DFT (r2SCAN) predicts that the barium scandium oxide BaSc₄O₇ (Pmmn, No. 59) has a median ħω of optical transitions of 8.487 eV.
AM05 predicts that the cesium indium selenide CsInSe (P4/nmm, No. 129) has a median ħω of optical transitions of 3.197 eV.
r²SCAN-L predicts that orthorhombic barium metasilicate ((001)-plane biaxial strain: +2.4%) has a median ħω of optical transitions of 11.04 eV, an E_strain of 6.669 meV/atom and an average in-plane stress (tensile positive) of 3.053 GPa.
DFT (r2SCAN) predicts that the rubidium silver bismuth fluoride Rb₂AgBiF₆ (Fm3̄m, No. 225) has a median ħω of optical transitions of 9.287 eV.
rev-vdW-DF2 predicts that AuClS₂ (C222₁, No. 20) (under uniaxial strain of -1% in the [100] direction) has a median ħω of optical transitions of 2.195 eV, an E_strain of 0.829 meV/atom and a stress along the uniaxial loading direction (positive for tension) of -1.014 GPa.
mTASK gives F₃In₂Sb₃Sc₂ (C2, No. 5) a median ħω of optical transitions of 2.569 eV.
hybrid DFT (HSE06) predicts that the rubidium scandium gallium fluoride RbScGaF₇ (Imma, No. 74) has a median ħω of optical transitions of 15.94 eV.
DFT (PBEsol) gives O₇SSn₄ (R3, No. 146) a median ħω of optical transitions of 5.097 eV.